tetragonal Ni$_2$CoHf (P4/mmm); r2SCAN + spin-orbit coupling; magnetocrystalline anisotropy constant -0.073 MJ/m³; magnetic anisotropy energy (MAE) -0.023 meV per magnetic atom
tetragonal Pt$_9$CoCr$_2$ (P4/mmm); r2SCAN + spin-orbit coupling; magnetocrystalline anisotropy constant 0.63 MJ/m³; magnetic anisotropy energy (MAE) 0.23 meV per magnetic atom
rhombohedral Ni$_3$Co$_3$Si$_2$ (R3m); r2SCAN + spin-orbit coupling; magnetocrystalline anisotropy constant 0.22 MJ/m³; magnetic anisotropy energy (MAE) 0.023 meV per magnetic atom; magnetocrystalline anisotropy field μ₀H_A 0.71 T; magnetic hardness parameter κ 0.68; theoretical maximum energy product 117 kJ/m³
tetragonal Zn$_2$Rh$_3$Co (P4/mmm); r2SCAN + spin-orbit coupling; magnetocrystalline anisotropy constant 0.24 MJ/m³; magnetic anisotropy energy (MAE) 0.12 meV per magnetic atom; magnetocrystalline anisotropy field μ₀H_A 1.0 T; magnetic hardness parameter κ 0.93; theoretical maximum energy product 69 kJ/m³
Ti4NbFe (C2/m); r2SCAN + spin-orbit coupling; magnetocrystalline anisotropy constant 0.065 MJ/m³; magnetic anisotropy energy (MAE) 0.038 meV per magnetic atom
Ta2MnPd9 (P4/mmm); r2SCAN + spin-orbit coupling; magnetocrystalline anisotropy constant 0.073 MJ/m³; magnetic anisotropy energy (MAE) 0.082 meV per magnetic atom
monoclinic CrPt$_2$Se$_6$ (C2/m); r2SCAN + spin-orbit coupling; magnetocrystalline anisotropy constant 1.03 MJ/m³; magnetic anisotropy energy (MAE) 1.3 meV per magnetic atom
orthorhombic NiCo$_3$ (Pmmn); r2SCAN + spin-orbit coupling; magnetocrystalline anisotropy constant 0.038 MJ/m³; magnetic anisotropy energy (MAE) 0.0025 meV per magnetic atom